* Sr₀.₉Hf₀.₁O₁.₁ deposited on Ge: r2SCAN with hybrid band edges (remark: a learned potential made the glass; this method failed its lab check) electron barrier 2.228 eV
* Ir₄Y₅Si₁₀ (P4/mbm), 193Ir Mössbauer parameters: r2SCAN meta-GGA quadrupole splitting (Ir) -1.29 mm/s, field gradient Vzz (Ir) -7.97 ×10²¹ V/m², field gradient's asymmetry (Ir) 0.57
* TaRh2Ir (P4/mmm), 193Ir Mössbauer spectrum: r2SCAN meta-GGA quadrupole splitting (Ir) -0.91 mm/s, field gradient Vzz (Ir) -5.90 ×10²¹ V/m², field gradient's asymmetry (Ir) 0.00
* film of I4₁md NbP(001) on Pm3̄m TaIr₃(100): r2SCAN+rVV10 (remark: the work of separation and contact potential missed their lab checks) work of separation 4.13 J/m², contact potential -0.47 eV
* Zr2CoNi9 (P4/mmm): r2SCAN + spin-orbit coupling orbital moments (spins along c, Zr) -0.002 μB, orbital moments (spins along a, Zr) -0.002 μB
* IrPd2Pt9 (P4/mmm): r2SCAN meta-GGA field gradient Vzz (Ir) 2.25 ×10²¹ V/m², field gradient's asymmetry (Ir) 0.00, quadrupole coupling size (Ir) 44.5 MHz, highest NQR line (Ir) 22.2 MHz
* Ca₀.₇Si₀.₃O₁.₃ deposited on GaN: r2SCAN meta-GGA (remark: a learned potential made the glass) insulator density 2.873 g/cm³, insulator's optical permittivity 2.850
* PtIrLa (P6̄m2), 193Ir Mössbauer parameters: r2SCAN meta-GGA quadrupole splitting (Ir) 1.36 mm/s, field gradient Vzz (Ir) 8.85 ×10²¹ V/m², field gradient's asymmetry (Ir) 0.00
* IrMo₂Ti₃ (Cmmm), 193Ir Mössbauer parameters: r2SCAN meta-GGA quadrupole splitting (Ir) 3.01 mm/s, field gradient Vzz (Ir) 19.4 ×10²¹ V/m², field gradient's asymmetry (Ir) 0.20
* MnOF₂ (P1̄): r2SCAN+U+rVV10 effective density of valence states at 300 K 2.2e+21 per cm³, distance to the next valence band of its spin 0.01 eV
* IrInScO₆ (P3̄1c), 193Ir Mössbauer parameters: r2SCAN meta-GGA quadrupole splitting (Ir) 0.18 mm/s, field gradient Vzz (Ir) 1.16 ×10²¹ V/m², field gradient's asymmetry (Ir) 0.16
* CrNi4Ru (C2/m): r2SCAN + spin-orbit coupling orbital moments (spins along [−0.05 −0.70 1], Cr) 0.007 μB, orbital moments (spins along [−0.05 −0.70 1], Ru) 0.029 μB, orbital moments (spins along [0.83 0.34 1], Cr) 0.006 μB, orbital moments (spins along [0.83 0.34 1], Ru) 0.020 μB
* Nb₂Mg₃O₈ (Cmce), niobium interstitial, Δμ at the growth limit of lowest defect ΔH_f: r2SCAN with HSE06 band edges formation energy with Fermi level in mid gap -0.11 eV
* TiF₂ (Pc): HSE06 hybrid DFT sizes of the largest moments within atomic spheres (Ti) 0.93 μB
* K₄Nb₈SiO₃₄P₄ (P4̄m2), tungsten-on-niobium substitution, 4j site at (0.31, 0, 0.3), most favorable growth conditions for the defect: r2SCAN with HSE06 band edges (remark: further charges may be stable; By its imaginary polar vibration the perfect crystal would distort at 0 K, and these numbers are for the undistorted form) formation energy with Fermi level at valence band top (charge +1) -2.84 eV
* BiTi₈ (I4/mmm): r2SCAN meta-GGA electrons outside the atoms per formula unit 0.24